With r²SCAN, we obtain for CsLaO2 [R3m, no. 160] an atomic volume of 21 Å3/atom. Calculations on La2Ga3C [Imm2, no. 44] with PBEsol yield a DOS within ~0.2 eV of E_F of 0.474 states/eV per atom. Calculations on alpha-ThSi2-type lanthanum disilicide with HSE06 yield an atomic volume of 22 Å3/atom. Calculations on Mg2ScAg [P4mm, no. 99] with LDA yield a DOS within ~0.2 eV of E_F of 0.593 states/eV per atom and a mean carrier speed at the Fermi energy of 4.451 10⁵ m/s. With PBEsol, we obtain for Sc4BiSb3Se4 [I4mm, no. 107] a DOS within ~0.4 eV of E_F of 0.437 states/eV per atom. With HSE06, we obtain for Zr2TeSe6 [C2/m] a calculated band-gap energy of 1.2 eV. With MACE-MPA-0 (machine-learned potential), we obtain for InB3SbAs3 [Pm, no. 6] a B_0 of 83 GPa. Calculations on Hf4TaW3Si4 [I-42m] with PBEsol yield an atomic volume of 17 Å3/atom. With PBEsol, we obtain for TaAu5 [C2/m, no. 12] a Debye temperature from elastic constants of 188.1 K. With PET-MAD-S 1.6 (machine-learned potential), we obtain for GaB2NSb2 [P3m1, no. 156] an enthalpy of formation of 0.1 eV atom⁻¹. With HSE06, we obtain for Nb3CN2 [Amm2, no. 38] an enthalpy of formation of -1.0 eV atom⁻¹. With BEEF-vdW, we obtain for Ba3SiO [Imma, no. 74] (at 4.5 GPa) an atomic volume of 28 Å3/atom.